{"compound": "Co4In3Ni3", "space_group": "P3m1", "method": "HSE", "remark": "doubtful: it relaxed to a cell whose proportions differ from the given one's by over 8%", "total magnetic moment per atom [Bohr magnetons per atom]": 1.06}
{"compound": "NiOBr", "space_group": "Pmmn", "system": "on the lattice of TiOBr", "method": "DFT-LDA", "total magnetic moment per atom [Bohr magnetons per atom]": 0.00}
{"compound": "Cu3Au-type Ni3In", "system": "[001]–[110] shear strain: +1.5%", "method": "DFT-LDA", "total magnetic moment per atom [Bohr magnetons per atom]": 0.00}
{"compound": "CrAsS2", "space_group": "#12", "system": "fixed CrSbS2 cell", "method": "HSE12s", "total magnetic moment per atom [Bohr magnetons per atom]": 0.00}
{"compound": "Ru2Co11NiZn2", "space_group": "I4/mmm", "system": "+2% biaxial strain in the (001) plane", "method": "SOGGA11", "total magnetic moment per atom [Bohr magnetons per atom]": 0.70}
{"compound": "Mn2Rh3As", "space_group": "#164", "method": "PBEsol+SOC", "total magnetic moment per atom [Bohr magnetons per atom]": 1.58}
{"compound": "MnCo3Pt2Ni2", "space_group": "#115", "method": "MS-B86bl", "total magnetic moment per atom [Bohr magnetons per atom]": 1.41}
{"compound": "Mn3FeB3C", "space_group": "#6", "method": "GGA-PBEsol", "total magnetic moment per atom [Bohr magnetons per atom]": 0.79}
{"compound": "Fe3In4", "space_group": "C2/m", "system": "at 16 GPa", "method": "r²SCAN", "total magnetic moment per atom [Bohr magnetons per atom]": 0.00}
{"compound": "CoPd", "space_group": "#51", "system": "+3% equibiaxial strain in (001), other strain components zero", "experimental value": "unstrained CoPd (phase not stated): saturation moment per atom = 1.16 μB", "method": "MS2", "total magnetic moment per atom [Bohr magnetons per atom]": 1.15}
{"compound": "NiCu5", "space_group": "#164", "method": "TM", "total magnetic moment per atom [Bohr magnetons per atom]": 0.04}
{"compound": "Ti2CrCoPt2Al2", "space_group": "#47", "method": "r²SCAN", "remark": "doubtful", "total magnetic moment per atom [Bohr magnetons per atom]": 0.13}
{"compound": "AgSmS2", "space_group": "#166", "method": "SCAN+rVV10", "total magnetic moment per atom [Bohr magnetons per atom]": 1.25}
{"compound": "Mn3Fe2Pd", "space_group": "#156", "method": "revTPSS", "remark": "not the ground state", "total magnetic moment per atom [Bohr magnetons per atom]": 2.80}
{"compound": "AlCoNiCu", "space_group": "#47", "method": "GGA-PBEsol", "total magnetic moment per atom [Bohr magnetons per atom]": 0.18}
{"compound": "La2TbAg", "space_group": "#139", "method": "HSE", "total magnetic moment per atom [Bohr magnetons per atom]": 1.72}
{"compound": "Ti3Ru", "space_group": "#225", "method": "MN15-L", "remark": "doubtful", "total magnetic moment per atom [Bohr magnetons per atom]": 0.93}
{"compound": "VPt3", "space_group": "Pm-3m", "system": "at 3 GPa", "experimental value": "VPt3 (Cu3Au type, Pm-3m) at ambient pressure: saturation moment per atom = 0.0253 μB (atomically ordered)", "method": "GGA-PBEsol", "total magnetic moment per atom [Bohr magnetons per atom]": 0.31}
{"compound": "FeCo2Ni", "space_group": "#119", "method": "DFT-LDA", "total magnetic moment per atom [Bohr magnetons per atom]": 1.51}
{"compound": "Nb2Co3Zn2", "space_group": "#166", "system": "ferromagnetic configuration", "method": "HSE", "total magnetic moment per atom [Bohr magnetons per atom]": 0.15}
{"compound": "NiPt", "space_group": "#38", "system": "uniaxial [001] strain of +1%, laterally clamped", "experimental value": "unstrained NiPt (disordered, Fm-3m): saturation moment per atom = 0.25 μB (disordered, vibrating sample magnetometer)", "method": "WC", "total magnetic moment per atom [Bohr magnetons per atom]": 0.55}
{"compound": "UFeGa", "space_group": "#189", "system": "+1.6% strain applied along the [0001] axis", "method": "GGA-PBEsol", "total magnetic moment per atom [Bohr magnetons per atom]": 0.19}
{"compound": "Fe6Sc2N", "space_group": "#123", "method": "HSE", "remark": "doubtful: the cells may be in different spin or electronic states, so their differences needn't come from the stated change", "total magnetic moment per atom [Bohr magnetons per atom]": 1.39}
{"compound": "CoFe5", "space_group": "#38", "system": "+2.4% strain applied along the [100] axis", "method": "DFT-LDA", "total magnetic moment per atom [Bohr magnetons per atom]": 0.02}
{"compound": "Mg2MnIBr5", "space_group": "#8", "system": "AFM, alternating (010) planes", "method": "PBEsol0", "total magnetic moment per atom [Bohr magnetons per atom]": 0.00}
{"compound": "Mn3AuN", "space_group": "P-4m2", "method": "OFR2", "total magnetic moment per atom [Bohr magnetons per atom]": 0.00}
{"compound": "Mn3Sn", "space_group": "#194", "system": "[0001]–[1-100] shear strain: +3.6%", "method": "r²SCAN", "total magnetic moment per atom [Bohr magnetons per atom]": 2.79}
{"compound": "GdI3O9", "space_group": "#14", "method": "HSE", "total magnetic moment per atom [Bohr magnetons per atom]": 0.54}
{"compound": "MnGeO2", "space_group": "#36", "system": "biaxial ε_∥ = +1%, (010) plane", "method": "SCAN+rVV10", "total magnetic moment per atom [Bohr magnetons per atom]": 0.00}
{"compound": "TaNb3Fe8", "space_group": "R3m", "system": "spins ferromagnetic", "method": "r²SCAN", "total magnetic moment per atom [Bohr magnetons per atom]": 1.46}
{"compound": "Co2RuNi2Al5", "space_group": "P4mm", "system": "-4.5% uniaxial strain along [001], other dimensions held", "method": "r²SCAN", "total magnetic moment per atom [Bohr magnetons per atom]": 0.07}
{"compound": "Fe2Pt", "space_group": "#164", "method": "r2SCAN-L", "total magnetic moment per atom [Bohr magnetons per atom]": 2.10}